Computed values

According to DFT-r2SCAN, hexagonal In3CuIr2Mg3 [P-62m] (remark: doubtful) has a D(E) averaged from about 0.2 eV below to about 0.2 eV above E_F of 0.416 states/eV per atom.